DFT results

a-SiO₂ with a surface OH coverage of 4.1 per nm², reaction O-H* + MoCl5 → O-MoCl4* + HCl at a full inhibitor layer of phenylphosphonic acid (bound by PhPO3H2 + OH* → PC6H6O3* + H2O; 3.4 per nm²), supercell area 1.45 nm², p_gas = 10 Pa / transition-state theory on r2SCAN+rVV10 (remark: not checked against measurements; from a constrained structure, not a true saddle; one patch of a glass that a learned potential made; the final products' energy is unknown; the slab has a lower form; with estimated vibrations) / log10 of the net rate per site in s⁻¹, ignoring competing reactions (250 °C): -35.1 / log10 of the net rate per site in s⁻¹, ignoring competing reactions (400 °C): -27.4 / log10 of the net rate per site in s⁻¹, ignoring competing reactions (550 °C): -22.5